Compound & Symmetry & Functional & Result \\
\hline
C2H6Te2 & C2/c & r2SCAN+rVV10 & me* (DOS) 2.2 m0; effective density of states for electrons at T = 300 K 8.4e+19 cm⁻³; gap to the next-higher conduction band 1.30 eV; hole effective mass 0.92 m0; valence-band density-of-states effective mass 1.9 m0; effective density of states for holes at T = 300 K 6.5e+19 cm⁻³ \\
CaCuP2O7 & P21/c & r²SCAN & B0 75 GPa \\